Task: estimate the RPBE ΔSCF on r2SCAN+rVV10 geometries result for a C atom (bonded to 2 H, and to 3 Rh of the surface) of intact adsorbed CH2 on bare Rh(111) surface (coverage 1.01 per nm²) (remark: not checked against measurements; at best metastable, as a reacted form is lower).
Answer: C 1s binding energy shift relative to C bonded to 4 H in gas-phase CH4, with the work function of the adsorbate-free surface added -2.13 eV

Task: estimate the HSE06 on r2SCAN+rVV10 geometries result for a substrate-free brookite-type TiO2 film ((100) orientation, 6 cation layers) (indexed on a 9.2 × 5.4 × 5.1 Å cell, with 1 × (O replaced by 2 F) on each face per 28 Å² cell) (remark: not checked against measurements).
Answer: surface energy (mean of both faces, relative to the crystal and free HF and H2O at 0 K) 0.08 J/m2, formation energy of the F-substituted slab from the clean slab and HF with loss of H2O, per O replaced by 2 F (negative if favourable) -1.578 eV, magnitude of the vacuum-level step across the film 0.00 eV and ionization potential change ΔI compared with the bare slab (bulk valence band top to vacuum level, both faces averaged) 0.75 eV

Q: What does ωB97M-V without VV10//ωB97X-D3(BJ) give for gaseous GeH2(OH)2 (name: dihydroxygermane)?
A: The μ_tot is 0.09 D.

Q: What does RPBE//r2SCAN+rVV10 give for the reaction OH(surface) + HCl(g) → Cl(surface) + H2O(g) on α-cristobalite SiO2(101) with 4.9 single silanols per nm², after replacing 4.9 OH per nm² by Cl (1.63 nm² cell) (remark: not checked against measurements)?
A: The mean ΔE_rxn from zero up to this coverage is 0.16 eV and the mean energy of reaction for raising the coverage from 3.7 per nm² to this value is 0.17 eV.

Q: What does transition-state theory on optB88-vdW//r2SCAN+rVV10 (no better than guessing on published processes) give for the initial uptake of tricarbonyl(trimethylenemethane)ruthenium after the inhibitor butylamine (100 Pa; a layer with a one-molecule gap in each cell wherever it stays) on bare Ru(0001) versus methylated amorphous SiO2 (SiOCH model) with 2.8 Si-CH3 per nm² and 1.4 OH per nm² (precursor at 10 Pa) (remark: r2SCAN+rVV10 missed its lab check on sticking probabilities; first steps on ideal surfaces, not a film's selectivity; one patch of a glass that a learned potential made; the slab may have a lower form; this approach missed its lab check on selectivity; uptake on Ru(0001) may be too high; uptake on SiOCH may be too low)?
A: The log10 of the uptake rate ratio of Ru(0001) to SiOCH at 150 °C is 8.2.

Q: What does r2SCAN give for a Zn atom (bonded to 5 O; 3.69 Å from the defect) at an O vacancy (charge 0; the missing O was bonded to 2 In and 1 Zn; nearest metals In at 1.7 Å, Zn at 1.8 Å, In at 1.9 Å, In at 3.3 Å and Zn at 3.3 Å) in amorphous mixed oxide of indium, gallium and zinc in the atomic proportions 3:1:1 (remark: not checked against measurements; a learned potential made the glass; it may ionize in a larger cell; includes a lasting rearrangement of the glass; with the core hole its sign may differ)?
A: The initial-state zinc 1s core-electron binding energy minus its mean value in the film without defects is -0.23 eV and the initial-state Zn 1s core-level shift (CLS) from the same atom's binding energy in the pristine structure is -0.10 eV.

Q: What does B2GP-PLYP-D3(BJ)//ωB97X-D3(BJ) give for the SiHFI + Cl channel of gas-phase SiHFClI dissociation (remark: not checked against measurements)?
A: The D_0 is 4.67 eV.

Q: What does ωB97X-D3(BJ) give for the gas-phase reaction MoOF4 + Si(OH)(OSiH3)3 → MoO(OH)F3 + SiF(OSiH3)3 (second reactant: a molecular model of a lone silanol; surface modeled: silica)?
A: The entropy of reaction at 298 K and 1 bar is -1.8 J/(mol K) and the ΔZPE_rxn is -0.8 kJ/mol.